Computed values

tetragonal strontium hafnate, substitutional yttrium on the strontium site, 1 in 6 by rSCAN (remark: doubtful: it includes the strain energy of another functional's geometry) → substitution energy 1.95 eV